DFT results

| Formula | System | Functional | Remark | Result |
|---|---|---|---|---|
| otherwise H-terminated Si(111) | reaction SiCl4(g) → SiCl3* + Cl* (dissociative adsorption) at two neighbouring top atoms (bare Si and bare Si), 1.15 nm² cell | RPBE//r2SCAN+rVV10 | r2SCAN+rVV10 missed its lab check on barriers | activation energy from the adsorbed state 0.59 eV; ΔE‡ measured from the infinitely separated reactants 0.79 eV; activation energy for the back reaction 2.44 eV; max(E_j − E_i) over all states i and later states j of the reaction path 0.79 eV |
| SiO2(101) surface (α-cristobalite) bearing 4.9 OH/nm² as single silanols | reaction O-AlMe(OiPr)* + O → O-Al(OiPr)(CH2)* + OH (hydrogen abstraction by a radical; following O-H* + AlMe2(OiPr) → O-AlMe(OiPr)* + CH4; the grafted Al is bonded to one O and one OH of the surface), 1.63 nm² cell | HSE06-D3(BJ)//r2SCAN+rVV10 | not checked against measurements; a lower path may exist | activation energy from the adsorbed state 0.12 eV; ΔE‡ measured from the infinitely separated reactants 0.08 eV; ΔE‡_rev (adsorbed products) 0.33 eV; max(E_j − E_i) over all states i and later states j of the reaction path, including the desorbed state 0.18 eV |